Computed values

r2SCAN meta-GGA run on Sn substituting for Zn, with H added, near the a-Al2O3/a-InGaZn4O7 interface, in the amorphous InGaZn4O7, 0.3 Å away from interface 1 (remark: one site in one model; its depth differs with its charge; this method missed its lab check) finished: r(O-H) at charge +3 = 0.978 angstrom, ν̃_harm(O-H), charge state +3 = 3462 cm-1, anharmonic O-H stretch wavenumber, charge state +3 = 3208 cm-1, harmonic O–deuterium stretch wavenumber, q = +3 = 2520 cm-1, anharmonic O-D LVM wavenumber, q = +3 = 2386 cm-1